Computed values

At the HSE06 hybrid DFT level, free-standing 2H-WS$_2$ monolayer with P at the W site (remark: such sites, shapes and spins missed their lab check) shows a shortest P–S bond length, charge state -1 of 2.21 Å and a P Bader charge, charge state -1 of 0.82 e.
At the HSE06 hybrid DFT level, P on Pb's site in galena (PbS) (Fm-3m) shows a d$_{min}$(P–S), q = +1 of 2.14 Å and a Δr(P) from the lattice site, q = +1 of 0.57 Å.